DFT results

transition-state theory on RPBE with r2SCAN+rVV10's prefactor run on isolated Mo adatom on Ta(110) under 3% biaxial tensile strain (remark: not checked against measurements) finished: Γ_hop per path in the easiest direction at 25 °C = 4.4 s⁻¹, Γ_hop per path in the easiest direction at 100 °C = 1100 s⁻¹, Γ_hop per path in the easiest direction at 250 °C = 610000 s⁻¹, Γ_hop per path in the easiest direction at 400 °C = 2e+07 s⁻¹
transition-state theory on r2SCAN+rVV10 with PBEsol's prefactor run on isolated W adatom on Ru(0001) whose top layer contains Sn at a fraction of 1/4 (remark: not checked against measurements; the slab's magnetism may be an artefact; the added element's arrangement is assumed) finished: Γ_hop per path in the easiest direction at 25 °C = 1.4e-21 s⁻¹, Γ_hop per path in the easiest direction at 100 °C = 7.1e-15 s⁻¹, Γ_hop per path in the easiest direction at 250 °C = 3e-07 s⁻¹, Γ_hop per path in the easiest direction at 400 °C = 0.0051 s⁻¹